Calculated properties

Q: What does r2SCAN give for an In atom (with a share of the trapped electrons; neighbours O at 2.13, 2.21, 2.25, 2.55 and 2.56 Å; nearest metal Ga at 2.62 Å; 2.05 Å from the defect) at an O vacancy holding one H (charge -1; as H on metal; the missing O was bonded to 1 In, 1 Ga and 2 Zn; nearest metals Zn at 1.8 Å, In at 2.0 Å, Ga at 2.2 Å, Zn at 2.3 Å and In at 3.4 Å) in amorphous InGaZnO$_4$ cooled from the melt at 270 K/ps (remark: a learned potential made the glass; it may ionize in a larger cell; metals trap two of the electrons, and in HSE06 such forms are almost never as stable as charge +1; includes a lasting rearrangement of the glass)?
A: The excess s-electron population in the atomic sphere over that of the same atom in the absence of the defect is 0.16.